1. Bi2GaIn (P3m1, trigonal): MACE-MPA-0 (machine-learned potential) c44 10.40 GPa, Voigt-Reuss-Hill Poisson ratio ν_VRH 0.347, longitudinal sound velocity vl (polycrystalline) 2.665 km/s, polycrystalline transverse sound velocity 1.289 km/s, elastic Debye temperature θD 130.7 K
2. Rb2Sn2PBi (P3m1, trigonal): r2SCAN meta-GGA c44 15.77 GPa, Voigt-Reuss-Hill Poisson ratio ν_VRH 0.276, longitudinal sound velocity vl (polycrystalline) 2.937 km/s, polycrystalline transverse sound velocity 1.633 km/s, elastic Debye temperature θD 163.5 K
3. ScCr2AlO6 (R3): r2SCAN meta-GGA c44 131.6 GPa, maximum local spin moment 2.592 μB, Voigt-Reuss-Hill Poisson ratio ν_VRH 0.282, longitudinal sound velocity vl (polycrystalline) 9.151 km/s, polycrystalline transverse sound velocity 5.044 km/s, elastic Debye temperature θD 780.3 K
4. Zn3Hg2STe4 (R3m, rhombohedral): PET-MAD-S 1.6 (machine-learned potential) c44 17.46 GPa, Voigt-Reuss-Hill Poisson ratio ν_VRH 0.325, longitudinal sound velocity vl (polycrystalline) 3.298 km/s, polycrystalline transverse sound velocity 1.681 km/s, elastic Debye temperature θD 181.9 K
5. Ge3SeTe2 (I4/mmm, tetragonal): SevenNet-0 (machine-learned potential) c44 12.50 GPa, Voigt-Reuss-Hill Poisson ratio ν_VRH 0.270, longitudinal sound velocity vl (polycrystalline) 4.061 km/s, polycrystalline transverse sound velocity 2.281 km/s, elastic Debye temperature θD 255.5 K
6. TiMn2In (P4/mmm): MACE-MPA-0 (machine-learned potential) c44 96.09 GPa, Voigt-Reuss-Hill Poisson ratio ν_VRH 0.275, longitudinal sound velocity vl (polycrystalline) 4.788 km/s, polycrystalline transverse sound velocity 2.668 km/s, elastic Debye temperature θD 353.9 K
7. In2Ba3O5Se (P4/mmm, tetragonal): SevenNet-0 (machine-learned potential) c44 18.43 GPa, Voigt-Reuss-Hill Poisson ratio ν_VRH 0.336, longitudinal sound velocity vl (polycrystalline) 4.023 km/s, polycrystalline transverse sound velocity 2.001 km/s, elastic Debye temperature θD 246.9 K
8. SnLa2N2Se2 (I4/mmm, tetragonal): PET-OMat-S+D3(BJ) (machine-learned potential) c44 39.74 GPa, Voigt-Reuss-Hill Poisson ratio ν_VRH 0.258, longitudinal sound velocity vl (polycrystalline) 4.846 km/s, polycrystalline transverse sound velocity 2.767 km/s, elastic Debye temperature θD 339.6 K
9. MnGeO3 (R32): SevenNet-l3i5 (machine-learned potential) (remark: not the ground state) c44 64.13 GPa, Voigt-Reuss-Hill Poisson ratio ν_VRH 0.345, longitudinal sound velocity vl (polycrystalline) 6.860 km/s, polycrystalline transverse sound velocity 3.337 km/s, elastic Debye temperature θD 504.4 K [experimental value: MnGeO3 (ilmenite structure, R-3): longitudinal speed of sound 6.96 km/s (polycrystal), transverse speed of sound 3.61 km/s (polycrystal); MnGeO3 (orthopyroxene (enstatite type), Pbca): Debye temperature 230 K (calorimetric, from heat capacity between 15.6 and 29 K)]
10. Sc2InS (P63/mmc): PET-OMat-S (machine-learned potential) c44 45.64 GPa, Voigt-Reuss-Hill Poisson ratio ν_VRH 0.297, longitudinal sound velocity vl (polycrystalline) 5.007 km/s, polycrystalline transverse sound velocity 2.691 km/s, elastic Debye temperature θD 323.2 K
11. ZnNi3Sr2Ge4 (P-4m2, tetragonal): SevenNet-l3i5 (machine-learned potential) c44 32.87 GPa, Voigt-Reuss-Hill Poisson ratio ν_VRH 0.350, longitudinal sound velocity vl (polycrystalline) 4.141 km/s, polycrystalline transverse sound velocity 1.991 km/s, elastic Debye temperature θD 253.5 K
12. HgCd2Te3 (P3m1, trigonal): DFT-LDA c44 12.63 GPa, Voigt-Reuss-Hill Poisson ratio ν_VRH 0.355, longitudinal sound velocity vl (polycrystalline) 3.120 km/s, polycrystalline transverse sound velocity 1.478 km/s, elastic Debye temperature θD 153.3 K
13. Ag3Mg2Ba (P4/mmm, tetragonal): PET-OMat-S (machine-learned potential) c44 20.74 GPa, Voigt-Reuss-Hill Poisson ratio ν_VRH 0.325
14. CuPdSc2 (Fm-3m, cubic): optB86b-vdW c44 47.49 GPa, Voigt-Reuss-Hill Poisson ratio ν_VRH 0.336, longitudinal sound velocity vl (polycrystalline) 5.062 km/s, polycrystalline transverse sound velocity 2.514 km/s, elastic Debye temperature θD 324.6 K
15. Ni2CoNb2Si4 (P3m1, trigonal): PET-OMat-S (machine-learned potential) c44 64.71 GPa, Voigt-Reuss-Hill Poisson ratio ν_VRH 0.352, longitudinal sound velocity vl (polycrystalline) 6.121 km/s, polycrystalline transverse sound velocity 2.929 km/s, elastic Debye temperature θD 400.1 K
16. TaIr3Al2 (P4/mmm), at 5 GPa: PET-MAD-S 1.6 (machine-learned potential) c44 139.1 GPa, Voigt-Reuss-Hill Poisson ratio ν_VRH 0.267, longitudinal sound velocity vl (polycrystalline) 5.102 km/s, polycrystalline transverse sound velocity 2.876 km/s, elastic Debye temperature θD 395.1 K